Calculated properties

[HSE06 hybrid DFT] Cd4S4TeZn (Cm): calculated E_LUMO − E_HOMO = 0.555 eV
[r2SCAN meta-GGA] AlIn4P2Sb3 (P1), H_i^0, 30-atom cell, from the pure elements: ΔE_f = 1.05 eV
[DFT (PBEsol)] scandium antimonide (11-20) surface (P6_3/mmc), 10.2 Å film: work function Φ = 4.24 eV
[PET-OMat-S (machine-learned potential)] AgAu2GaSc4 (R-3m): Hill-averaged shear modulus G_H = 33.12 GPa, E_VRH = 88.47 GPa, elastic constant C11 = 144.2 GPa, elastic constant C12 = 66.98 GPa, elastic constant C13 = 58.03 GPa, elastic constant C33 = 153.3 GPa
[optB86b-vdW] SbScSe2Te (P1), Br_Te (next to 2 Sb and 1 Sc), 1 in 6: calculated max. energy gap near E_F = 0.478 eV, calculated E_LUMO − E_HOMO = 0.000 eV
[Stillinger-Weber (force field)] CdSe2Te2Zn3 (P3m1): K_0 = 66 GPa
[DD-r²SCANH] BaS3Te (Pnma), Pb_Ba, 1 in 8: calculated max. energy gap near E_F = 3.140 eV, calculated E_LUMO − E_HOMO = 3.140 eV
[PET-OMAD-S (machine-learned potential)] AgB2BaS6Sr (Cm): Hill-averaged shear modulus G_H = 12.49 GPa, E_VRH = 34.01 GPa, highest phonon frequency at q = 0 for the cell used in the calculation = 894.6 1/cm, Voigt-Reuss-Hill Poisson ratio ν_VRH = 0.361, speed of sound (longitudinal, polycrystalline) = 3.869 km/s, polycrystalline transverse sound velocity = 1.802 km/s
[RPA@r²SCAN] Pt2SSe (P4/mmm): energy of mixing ΔE_mix (reference states: PtS and PtSe, both in space group Fm-3m) = 11.21 meV/atom
[rVV10] Hf2S2Se4Zr (C2/m), isolated sheet, 2 layers: EA = 5.23 eV
[HSE06 hybrid DFT] Al2PAs (C2/m): density of states within about 0.4 eV of the Fermi energy = 0.140 states/eV per atom
[HSE03] ZrCd3 (Pm-3m), (111) surface, 15.0 Å film: calculated bandgap energy = 0.00 eV
[HSE06 hybrid DFT] As2CoLaNi (100) surface (I-4m2), 8.1 Å film: density of states within about 0.2 eV of the Fermi energy = 0.256 states/eV per atom, spin polarisation of the electronic states near the Fermi level = 46.09 %, largest atomic spin magnetic moment = 1.752 μB
[PET-OMat-S (machine-learned potential)] CoNi6Pt (P4/mmm), V_Pt^0, 32-atom cell, from the pure elements: ΔE_f = 1.75 eV
[DFT (PBEsol)] AtOTl3 (P6_3/mmc): orientationally averaged effective hole mass (harmonic average) = 0.269 m_e, Hill-averaged shear modulus G_H = 13.23 GPa, E_VRH = 33.53 GPa, elastic constant C11 = 41.29 GPa, elastic constant C12 = 16.69 GPa
[HSE06 hybrid DFT] Zn6S2SeTe3 (Cm), neutral Te vacancy (site 3 of 3), 36-atom cell, from the pure elements: ΔE_f = 2.86 eV
[PBE0-1/3] Ca2In3O8Sc (Cm): energy of mixing ΔE_mix (reference states: CaSc2O4 and CaIn2O4, both in space group Cmcm) = 7.550 meV/atom
[DFT-LDA] AgBiIn6 (P4/mmm): density of states within about 0.4 eV of the Fermi energy = 0.424 states/eV per atom
[r²SCAN+rVV10+SOC] As5Sc6Se (C2/m) (remark: doubtful: it includes the strain energy of another functional's geometry): E_form = -1.71 eV/atom
[rev-vdW-DF2] AlClS (P3m1), isolated sheet, 2 layers (remark: doubtful): ionization potential (IP) = 7.91 eV
[r²SCAN+D3(BJ)+SOC] CdHg2S3 (010) surface (Cc), 18.6 Å film (remark: doubtful: it includes the strain energy of another functional's geometry): surface energy = 0.47 J m⁻²
[DFT (PBEsol)] Hf2TiN (Immm): E_form = -1.02 eV/atom
[SCAN] AlC2N2Nb3 (P3m1), V_N^0 (next to 1 Al and 3 Nb), 32-atom cell, from the pure elements (remark: doubtful: it includes the strain energy of another functional's geometry): ΔE_f = 2.45 eV
[rev-vdW-DF2] Hf2TaNbGe2 (Immm), (001) surface, 22.0 Å film: density of states within about 0.2 eV of the Fermi energy = 0.585 states/eV per atom
[r2SCAN meta-GGA] S2TeZn3 (10-10) surface (P6_3mc), 10.3 Å film: surface energy = 0.58 J m⁻²
[DFT (PBEsol)] AlCo2Cu2 (101) surface (I4/mmm), 8.2 Å film: avg. NN distance r_NN = 2.365 Å, film thickness t from the outermost nuclear positions = 7.010 Å, shortest interatomic distance = 2.221 Å
[HSE06+D3] γ-BrH4N: lattice constant a = 5.720 Å, unit-cell parameter c = 4.108 Å, D_calc = 2.420 g/cc, avg. NN distance r_NN = 1.254 Å, average spacing between adjacent layers = 4.108 Å; vs measured: a = 4.034 Å (tetragonal CsCl type, below -38 C); BrH4N (solid, Pm-3m): density = 2.429 g/cm³ (298 K, cubic)
[HSE06 hybrid DFT] Ca2Ga6Y (10-10) surface (P6/mmm), 19.0 Å film: density of states within about 0.2 eV of the Fermi energy = 0.389 states/eV per atom
[DFT (PBEsol)] N4OSr8 (001) surface (F-43m), 16.2 Å film: work function Φ = 2.61 eV
[r²SCAN+rVV10] Re2SeTe3 (P-1), Se_i^0, 36-atom cell: maximum host-atom displacement = 0.283 Å
[HSE06 hybrid DFT] Al6Hf3Nb3Pd4 (Amm2): E_form = -0.47 eV/atom
[DFT (PBEsol)] niobium monosulfide (P-3m1), Sc_Nb, 1 in 18: lattice constant a = 3.257 Å, unit-cell parameter c = 6.612 Å, average nearest-neighbor distance at the 6-coordinate dopant site = 2.509 Å, volumetric strain based on volume per atom = 0.560 %